DFT results

DFT-r2SCAN predicts that Y2Ni3Ge in #166 has a real part of the dielectric constant at a wavelength of 633 nm of -5.3 and an absorptive part ε2 of the complex permittivity for 633 nm light of 14. DFT-r2SCAN gives CrMnGaC in R3m a real part of the dielectric constant at a wavelength of 633 nm of 12 and an absorptive part ε2 of the complex permittivity for 633 nm light of 33. DFT-r2SCAN gives Ca2MgZn3Ge4 in #115 a real part of the dielectric constant at a wavelength of 633 nm of 11 and an absorptive part ε2 of the complex permittivity for 633 nm light of 18. DFT-r2SCAN gives Zr5ZnSb3 in #193 a real part of the dielectric constant at a wavelength of 633 nm of 0.89 and an absorptive part ε2 of the complex permittivity for 633 nm light of 20. DFT-r2SCAN gives Ti4ZnBi in Cmmm a real part of the dielectric constant at a wavelength of 633 nm of 5.0 and an absorptive part ε2 of the complex permittivity for 633 nm light of 21. DFT-r2SCAN gives CrNiRuRh in #47 a real part of the dielectric constant at a wavelength of 633 nm of -2.1 and an absorptive part ε2 of the complex permittivity for 633 nm light of 48. DFT-r2SCAN gives BaNi5Sb3 in #63 a real part of the dielectric constant at a wavelength of 633 nm of -5.3 and an absorptive part ε2 of the complex permittivity for 633 nm light of 14. DFT-r2SCAN gives BaAg2Ga3 in Cmcm a real part of the dielectric constant at a wavelength of 633 nm of -4.1 and an absorptive part ε2 of the complex permittivity for 633 nm light of 26. DFT-r2SCAN predicts that CaZr2Pd3 in #123 has a real part of the dielectric constant at a wavelength of 633 nm of -4.2 and an absorptive part ε2 of the complex permittivity for 633 nm light of 13. DFT-r2SCAN predicts that Sc2MgTi in #123 has a real part of the dielectric constant at a wavelength of 633 nm of -4.0 and an absorptive part ε2 of the complex permittivity for 633 nm light of 20. r2SCAN+rVV10 gives Au3TiTe4 in P-43m a real part of the dielectric constant at a wavelength of 633 nm of 6.1 and an absorptive part ε2 of the complex permittivity for 633 nm light of 17. DFT-r2SCAN gives TbCu2Ge2 in #139 a real part of the dielectric constant at a wavelength of 633 nm of -1.4 and an absorptive part ε2 of the complex permittivity for 633 nm light of 16. DFT-r2SCAN gives Pt6InSb in #123 a real part of the dielectric constant at a wavelength of 633 nm of 12 and an absorptive part ε2 of the complex permittivity for 633 nm light of 38. DFT-r2SCAN predicts that Mg3NiPd2Ga3 in P-62m has a real part of the dielectric constant at a wavelength of 633 nm of -16 and an absorptive part ε2 of the complex permittivity for 633 nm light of 15. DFT-r2SCAN predicts that Pd2AuIn2 in Cmc21 has a real part of the dielectric constant at a wavelength of 633 nm of -7.6 and an absorptive part ε2 of the complex permittivity for 633 nm light of 14. DFT-r2SCAN predicts that YScIrPd in #216 has a real part of the dielectric constant at a wavelength of 633 nm of -8.5 and an absorptive part ε2 of the complex permittivity for 633 nm light of 14.